HSE06-D3(BJ)//r²SCAN+rVV10 with a CCSD(T) cluster correction predicts that the reaction O-H* + O-B(OEt)2* → (O)2B(OEt)* + EtOH (later ligand exchange; following O-H* + B(OEt)3 → O-B(OEt)2* + EtOH; the grafted B is bonded to one O of the surface) on amorphous SiO2 with 4.1 OH per nm² (1.45 nm² cell) (remark: r2SCAN+rVV10 missed its lab check on barriers; one patch of a glass that a learned potential made) has a reaction barrier of 1.10 eV, an activation barrier for the reverse reaction, starting from the adsorbed products of 0.47 eV and an overall Ea (max. rise from any state to a later state, incl. desorption) of 1.10 eV.

harmonic transition-state theory on rev-vdW-DF2 predicts that the reaction PF* → F* + P* on Al-terminated Ni2Al3(10-11) (remark: this method missed its lab check on barriers) has a log10 of the forward rate constant in s⁻¹ at 200 °C of 8.6, a log10 of the forward rate constant in s⁻¹ at 300 °C of 9.3, a log10 of the forward rate constant in s⁻¹ at 400 °C of 9.8 and a log10 of the reverse reaction rate per site in s⁻¹ at unit coverages and 300 °C of -10.6.

ωB97X-D3(BJ) predicts that gaseous MnCp(C2H4)(CO)2⁻ (doublet, in loosely held pieces, anion of: dicarbonyl(cyclopentadienyl)(ethylene)manganese) has a zero-point energy EZP of 4.152 eV.

transition-state theory on RPBE//r²SCAN+rVV10 predicts that the reaction O-GaEt2* + H2O → O-GaEt(OH)* + C2H6 (co-reactant's ligand exchange; following O-H* + GaEt3 → O-GaEt2* + C2H6; the grafted Ga is bonded to one O and one OH of the surface) on hydroxylated rutile-phase SnO2(110) bearing 4.7 terminal and 4.7 bridging OH groups per nm² (1.29 nm² supercell) (remark: r2SCAN+rVV10 missed its lab check on barriers; sensitive to the slab's thickness) has a decadic logarithm of the rate per available site in 1/s, from the gas phase over the barrier, at 1 Torr and 100 °C of -11.9, a decadic logarithm of the rate per available site in 1/s, from the gas phase over the barrier, at 1 Torr and 200 °C of -9.0, a decadic logarithm of the rate per available site in 1/s, from the gas phase over the barrier, at 1 Torr and 300 °C of -7.1, a decadic logarithm of the rate per available site in 1/s, from the gas phase over the barrier, at 1 Torr and 400 °C of -5.7, a common logarithm of the rate constant in s⁻¹ for the adsorbed reactant to cross the barrier at 100 °C of -4.6 and a common logarithm of the rate constant in s⁻¹ for the adsorbed reactant to cross the barrier at 200 °C of -1.1.

rev-vdW-DF2 on r²SCAN+rVV10 geometries gives the reaction Si-H + NH3 → Si-NH2 + H2 of one molecule with one Si-H bond in amorphous hydrogenated silicon with 10 at.% hydrogen content (simulated as H12Si108) (one 1.5 Å Si–H bond picked for a low transition state, attacked Si bonded to H at 1.50 Å and Si at 2.32, 2.36 and 2.37 Å, leaving H bonded to 1 Si) (remark: barely checked against measurements; a learned potential made the glass; probably about 0.2 eV too low, to judge by coupled cluster on molecules; the highest of 2 saddles) a barrier to reaction from the molecule's energetically most favourable state beside the bond of 0.55 eV.

vdW-DF2 gives RuCp2 adsorbed on bare tetragonal W2N(001), of the β-Mo2N type (adsorbed as the whole molecule, 0.68 per square nanometre) (remark: partly dissociated, with a bond stretched by over 18%; the surface is metastable, as it has a lower form) a shortest Ru_ads–W_surf bond distance of 2.46 angstrom.

r²SCAN+rVV10 predicts that layered hexagonal AlN alloyed with Mg and Ti (8.33% and 8.33% of the cation sublattice, respectively), flat layers imposed (wz (0001) in-plane lattice, ε∥ = +2%, 1 SQS, Al40Mg4Ti4N48) (remark: not checked against measurements) has an energy above the wurtzite film of 182.7 meV per formula unit.

DFT-r2SCAN predicts that the chlorine interstitial (Cl_i) in hexagonal NbB2 (#191) (lowest-energy site, Cl coordinated by 1 B, Cl from HCl with H2 released) (remark: not checked against measurements; the real crystal is probably full of vacancies, unlike this ideal one; the small cell strains the interstitial, raising its energy) has a solution energy without ZPE correction of 12.25 eV and an E_sol (with ZPE) of 12.29 eV.